First-principles data

- Co<sub>9</sub>H<sub>7</sub> (P-31m, trigonal): r2SCAN cell volume per atom 7.2 Å^3/atom
- ScGaO3 (P63/mmc), no spin: r2SCAN cell volume per atom 11.0 Å^3/atom
- YZrIrO<sub>6</sub> (Pca2<sub>1</sub>, orthorhombic): r2SCAN cell volume per atom 12.3 Å^3/atom
- FeTa<sub>3</sub>N<sub>6</sub> (P1, triclinic): r2SCAN cell volume per atom 12.4 Å^3/atom
- AgGa<sub>2</sub>As (Cmc2<sub>1</sub>, orthorhombic): r2SCAN+rVV10 cell volume per atom 20.2 Å^3/atom
- ZrIr2Pt (P4/mmm): r2SCAN cell volume per atom 15.7 Å^3/atom
- Ta<sub>3</sub>Fe<sub>2</sub>Si (C2/m, monoclinic): r2SCAN cell volume per atom 14.5 Å^3/atom
- Au<sub>2</sub>VSb (I4/mmm, tetragonal): r2SCAN+rVV10 cell volume per atom 18.4 Å^3/atom